1. rhombohedral In1 Rh1 Sn1 Sr1 [R3m, rhombohedral]: r²SCAN wavelength of the reflectance dip 580 nm, reflectance R(λ_dip) 47 %
2. ScMnCoC2 [I-4m2]: r²SCAN wavelength of the reflectance dip 430 nm, reflectance R(λ_dip) 36 %